At the DD-RSH-CAM level, Si at the B position in K2Zr(BO3)2 in #166 (remark: further charges may be stable) shows a transition level above valence band (+1/-1) of 4.75 eV and a transition level below conduction band (+1/-1) of 2.85 eV. According to r²SCAN, the Y4Co2InGe4(100) surface in #12 (terminated by half a layer of In, with Ge beneath) has an outer atoms move out from slab middle (In) of -0.13 Å. At the r²SCAN with HSE06 band edges level, Pr at the Bi position in Bi3In5S12 in #12 (crystallographic site 4i, (x, y, z) = (0.32, 0, 0.77)) (remark: 4f levels left out) shows a transition level above valence band (+2/0) of 0.62 eV and a transition level below conduction band (+2/0) of 1.47 eV. According to r²SCAN, the ZrP2S6(100) surface in #84 (P-terminated, with 2 S beneath) has a surface energy of 0.29 J/m². According to r²SCAN, Si as a dilute alloying solute in CaGaN in #129 (remark: it replaces Ga; with a chemical potential of -0.5 eV for the replaced atom) has a heat of solution from its element of -0.84 eV. According to r²SCAN with HSE06 band edges, Ga on the Lu site in Lu5GaS9 in #2 (Wyckoff 2i, x = 0.04, y = 0.19, z = 0.46, growth conditions giving the defect its lowest formation energy) (remark: further charges may be stable) has a formation energy with Fermi level in mid gap of 0.99 eV. According to HSE06, the Al4TiO8(001) surface in #12 (O-terminated, with Al beneath, from the bulk band edges) has an ionization potential of 9.54 eV. At the r²SCAN level, the BiAlIrO6(0001) surface in #163 (terminated by half a layer of Bi, with 3 O beneath) shows an outer atoms move out from slab middle (Bi) of -0.37 Å. At the r²SCAN level, a neutral vanadium monovacancy in Ba2V2O7 in #2 (Wyckoff 2i, x = 0.21, y = 0.95, z = 0.34, vanadium-rich growth) shows a unrelaxed formation energy of 16.60 eV and a change of net moment of 1 μB. At the HSE06 level, Zn vacancy in Zn4TeSe3 in P-43m (remark: further charges may be stable) shows a zero phonon line (electron capture at charge -1) of 1.29 eV, a relaxation energy (electron capture at charge -1) of 0.24 eV, a mean phonon energy (electron capture at charge -1) of 22 meV, a lower bound on the Huang Rhys factor (electron capture at charge -1) of 10.9, a classical barrier to nonradiative capture (electron capture at charge -1) of 1.14 eV and an emission peak if radiative (electron capture at charge -1) of 1.05 eV. At the r²SCAN with HSE06 band edges level, F at the O position in V2O3(SeO4)2 in #15 (8f site, fractional coordinates 0.15, 0.12, 0.91) (remark: further charges may be stable) shows a zero phonon line (hole capture at charge 0) of 2.42 eV, a relaxation energy (hole capture at charge 0) of 0.74 eV, a mean phonon energy (hole capture at charge 0) of 89 meV, a lower bound on the Huang Rhys factor (hole capture at charge 0) of 8.4, a classical barrier to nonradiative capture (hole capture at charge 0) of 0.96 eV and an emission peak if radiative (hole capture at charge 0) of 1.68 eV. According to r²SCAN+rVV10 with HSE06 band edges, a W monovacancy in W3Te2Se4 in #187 (Wyck. 1a, frac. coords. 0 0 0) has a unpaired electrons (charge +2) of 0.00 and a unpaired electrons (charge +1) of 1. At the r²SCAN+rVV10 with HSE06 band edges level, Mg on the Hg site in ordered Mg0.5Hg0.5Se in #115 (growth conditions most conducive to defect formation) shows a formation energy with Fermi level in mid gap of -0.05 eV. According to r²SCAN with HSE06 band edges, a Cd monovacancy in Cd4BeS5 in #82 (remark: further charges may be stable) has a unpaired electrons (charge +4) of 0.00, a unpaired electrons (charge +2) of 0.00, a unpaired electrons (charge 0) of 0.00, a unpaired electrons (charge -1) of 1 and a unpaired electrons (charge -2) of 0.00. At the r²SCAN with HSE06 band edges level, an O monovacancy in monoclinic Ba2BiSbO6 (Wyckoff 4i, x = 0.27, y = 0, z = 0.21, growth conditions giving the defect its lowest formation energy) shows a formation energy with Fermi level in mid gap of 1.26 eV. At the HSE06 level, the LaNiBi(110) surface in #216 (LaNiBi-terminated, with LaNiBi beneath, from the bulk band edges) shows an electron affinity of 2.96 eV. At the r²SCAN with HSE06 band edges level, a H interstitial in argyrodite Ag7PS6 (growth conditions most conducive to defect formation) shows a formation energy with Fermi level in mid gap of 0.85 eV. At the r²SCAN level, the (110) surface of Zr6Ru7Al16 in Fm-3m (ending in half a plane of Al over Zr2Ru3Al8) shows a work function of 4.32 eV. According to r²SCAN+rVV10 with HSE06 band edges, a native Te interstitial in Au3NbTe4 in #215 (growth conditions most conducive to defect formation) has a formation energy with Fermi level in mid gap of 2.22 eV. According to r²SCAN with HSE06 band edges, a F monovacancy in alpha-AlF3 has a zero phonon line (hole capture at charge 0) of 7.35 eV, a relaxation energy (hole capture at charge 0) of 2.74 eV, a mean phonon energy (hole capture at charge 0) of 60 meV, a lower bound on the Huang Rhys factor (hole capture at charge 0) of 45.4, a classical barrier to nonradiative capture (hole capture at charge 0) of 1.94 eV and an emission peak if radiative (hole capture at charge 0) of 4.61 eV. According to r²SCAN+rVV10 with HSE06 band edges, Br at the Se position in Tl3VSe4 in #217 has a zero phonon line (hole capture at charge 0) of 1.40 eV, a relaxation energy (hole capture at charge 0) of 0.31 eV, a mean phonon energy (hole capture at charge 0) of 23 meV, a lower bound on the Huang Rhys factor (hole capture at charge 0) of 13.6, a classical barrier to nonradiative capture (hole capture at charge 0) of 0.94 eV and an emission peak if radiative (hole capture at charge 0) of 1.09 eV. According to HSE06, the (001) surface of Ag2ZnAlF7 in Imma (ending in 4 F over Ag2Al2, from the bulk band edges) has an ionization potential of 7.50 eV. At the r²SCAN level, the (110) surface of Zn2Ge3O8 in P4332 (ending in half a plane of Ge2O4 over 2 O) shows an outer atoms move out from slab middle (Ge) of -0.18 Å. At the r²SCAN+rVV10 level, the In4Te3(100) surface in #58 (In-terminated, with In and InTe3 beneath) shows an outer atoms move out from slab middle (In) of -0.97 Å.